Calculated properties

According to RPA@PBEsol, MgCrRh2 (P4/mmm) (remark: doubtful: it includes the strain energy of another functional's geometry) has a formation enthalpy of -0.27 eV atom⁻¹.
At the MS-B86bl level, cubic ordered Ta0.75Nb0.25Co2Ga (Pm-3m) (magnetic ordering: ferromagnetic) (remark: doubtful: it includes the strain energy of another functional's geometry) shows a formation enthalpy of -0.45 eV atom⁻¹.
At the HSE06 hybrid DFT level, tetragonal Ni2CuSn (P4/mmm) (remark: doubtful: it includes the strain energy of another functional's geometry) shows a formation enthalpy of -0.15 eV atom⁻¹.
At the GAM level, cubic Sc4SiTe3 (Pm-3m) shows a formation enthalpy of -0.41 eV atom⁻¹.
At the HSE06 hybrid DFT level, tetragonal Mg2CuAlTe4 (I-42m) shows a formation enthalpy of -0.76 eV atom⁻¹.
At the r2SCAN meta-GGA level, orthorhombic ordered PbSe0.5S1.5 (Pma2) shows a formation enthalpy of -0.41 eV atom⁻¹.
According to GGA-PBEsol, tetragonal BaPd2Sb2 (I4/mmm) has a formation enthalpy of -0.80 eV atom⁻¹.
According to GGA-PBEsol, tetragonal Ti7Ru (I4/mmm) has a formation enthalpy of -0.13 eV atom⁻¹.
According to DFT-LDA, hexagonal ordered Mo0.5W0.5S2 (P-6m2) has a formation enthalpy of -1.08 eV atom⁻¹.
At the r²SCAN+rVV10 level, monoclinic Tl3AsSeS2 (Cm) shows a formation enthalpy of -0.41 eV atom⁻¹.
According to GGA-PBEsol, NaCl-type ZnSe has a formation enthalpy of -0.41 eV atom⁻¹. Experimentally, ZnSe (stilleite, F-43m) has a formation enthalpy of -39.1 kcal/mol, or -0.848 eV/atom (298 K).
At the vdW-DF-cx level, cubic Ba2SrIrO6 (Fm-3m) (remark: doubtful: it includes the strain energy of another functional's geometry) shows a formation enthalpy of -2.39 eV atom⁻¹.
At the GGA-PBEsol level, cubic Rh2AgGe (Fm-3m) shows a formation enthalpy of -0.18 eV atom⁻¹.
At the PBEsol+D3(BJ) level, triclinic Cu4P3Te4 (P-1) (remark: doubtful: it includes the strain energy of another functional's geometry) shows a formation enthalpy of 0.07 eV atom⁻¹.
According to rVV10, monoclinic WSTe (Cm) has a formation enthalpy of -0.38 eV atom⁻¹.
At the r2SCAN meta-GGA level, tetragonal Ag9Zn (P4/m) shows a formation enthalpy of 0.00 eV atom⁻¹.
At the mBEEF level, TiPt3SiGe (P-6m2) (remark: doubtful: it includes the strain energy of another functional's geometry) shows a formation enthalpy of -0.41 eV atom⁻¹.
According to GGA-PBEsol, tetragonal Ba2Cu4Zn3Ga (P-4m2) has a formation enthalpy of -0.10 eV atom⁻¹.
At the DFT-LDA level, trigonal LuHBrI (P-3m1) (P-3m1 atomic arrangement with 15% mixed pairs) (remark: doubtful: it includes the strain energy of another functional's geometry) shows a formation enthalpy of -1.60 eV atom⁻¹.
According to r2SCAN meta-GGA, tetragonal Cd2Be3Te5 (I-4m2) has a formation enthalpy of -0.45 eV atom⁻¹.
At the WC level, Ca2Bi2O7 (C2/m) (remark: doubtful: it includes the strain energy of another functional's geometry) shows a formation enthalpy of -1.63 eV atom⁻¹.
According to DFT-LDA, Sb3Al5PAs7 (Pm) (remark: doubtful: it includes the strain energy of another functional's geometry) has a formation enthalpy of -0.10 eV atom⁻¹.
According to r2SCAN meta-GGA, orthorhombic YTiNi (Pnma) has a formation enthalpy of -0.26 eV atom⁻¹.
At the r²SCAN+D3(BJ) level, monoclinic La2Sc4P2S (Cm) shows a formation enthalpy of -1.23 eV atom⁻¹.
According to AM05, trigonal Sr2In6Si (P-3m1) (remark: doubtful: it includes the strain energy of another functional's geometry) has a formation enthalpy of -0.29 eV atom⁻¹.
At the SevenNet-l3i5 (machine-learned potential) level, orthorhombic CsY2Br7 (Cmmm) shows a formation enthalpy of -1.95 eV atom⁻¹.
According to N12, trigonal SnW2O8 (P-3m1) (remark: doubtful: it includes the strain energy of another functional's geometry) has a formation enthalpy of -1.92 eV atom⁻¹.
At the DFT-LDA level, tetragonal Pb3Sn2Se5 (I4/mmm) (remark: doubtful: it includes the strain energy of another functional's geometry) shows a formation enthalpy of -0.52 eV atom⁻¹.
At the rev-vdW-DF2 level, In3GaTe4 (P3m1) shows a formation enthalpy of -0.28 eV atom⁻¹.
At the HSE06 hybrid DFT level, trigonal GaAl2Sb3 (P3m1) (P3m1 atomic arrangement with 33% mixed pairs) shows a formation enthalpy of -0.26 eV atom⁻¹.
At the HSE06 hybrid DFT level, cubic ordered Ba0.5Ca0.5Y2O4 (F-43m) shows a formation enthalpy of -3.50 eV atom⁻¹.
At the HSE06 hybrid DFT level, cubic Mo7Co (Im-3m) shows a formation enthalpy of 0.06 eV atom⁻¹.